Simulation summary

Formula  Space group  Method  Result
CuInF4  Cmmm, No. 65  SevenNet-l3i5 (machine-learned potential)  V/N 14.6 Å3/atom
ZnCdCu2F8  I422, No. 97  PBE  lattice parameter along the a axis 5.314 Å; c lattice constant 10.22 Å; density 5.258 g/cm³; average nearest-neighbor distance 1.986 Å